Within DFT-PBEsol, RbIn2TlSe4 (P-6m2, no. 187) (-1% biaxial strain in the (10-10) plane) (remark: without LO-TO splitting) is found to have a highest-frequency Γ mode without LO–TO splitting of 202 cm^-1. Within DFT (r2SCAN), ordered Mg0.5Hg0.5S (R-3m, no. 166) (at 2 GPa) (remark: without LO-TO splitting) is found to have a highest-frequency Γ mode without LO–TO splitting of 402 cm^-1. Within DFT-PBEsol, Ge5Sn (P-3m1, no. 164) (remark: without LO-TO splitting) is found to have a highest-frequency Γ mode without LO–TO splitting of 270 cm^-1. Within DFT (r2SCAN), Ta3ZrW2 (P4/mmm) (+3% uniaxial strain along [001]) (remark: without LO-TO splitting) is found to have a highest-frequency Γ mode without LO–TO splitting of 185 cm^-1.